First-principles data

Calculations on the complex formed by a substitutional tin dopant and a hydrogen interstitial in elemental silicon (charge 0, spin 1/2, about C3v symmetry, nucleus: Si with 1 H at 1.56 Å, 3 Si at 2.34 to 2.35 Å and 1 Sn at 2.83 Å, 2.83 Å from the atom with the most spin) with HSE06 (remark: this charge is never the stable one; sensitive to the k-mesh; the isotropic part lacks core polarization) yield an isotropic ²⁹Si hyperfine coupling a of 4.35 MHz and an axial ²⁹Si hyperfine coupling b (A∥ = a + 2b) of 1.43 MHz.